Computed values

At the r2SCAN level, AgCo2Zr6 [No. 71] shows an enthalpy of formation of -0.09 eV atom⁻¹.
At the r2SCAN+rVV10 level, La2AuN [Pnma] shows an enthalpy of formation of -1.16 eV atom⁻¹.
At the r2SCAN level, MnRu2 [No. 12] shows an enthalpy of formation of -0.06 eV atom⁻¹.
At the r2SCAN level, GaVZr [No. 62] shows an enthalpy of formation of -0.46 eV atom⁻¹.